Crystal	Symmetry	Case	Method	Remark	Computed electronic band gap [eV]
SnCaAs2O8	C2/m	-	HSE06	-	4.35
RuHf2	P4/mmm	lattice parameters set to Ta2Ru values	HSE06	-	0.00
TiRuCN	R-3m	-	HSE06	-	0.00
Cd4Mg2Se5Te	P3m1	-	HISS	-	1.51
PtSn2S3Te3	P3m1	-	r²SCAN	-	0.00
LaP2O4I	P4/mmm	-	HSE06	-	0.00
Pt4S3Se3Te2	P3m1	lattice parameters set to Hf4S3Se3Te2 values	HSEsol	doubtful: the gap is so narrow that the bands may be crossed or inverted	0.05
Cu2GeS2Te	Imm2	under 12 GPa pressure	LDA	-	0.16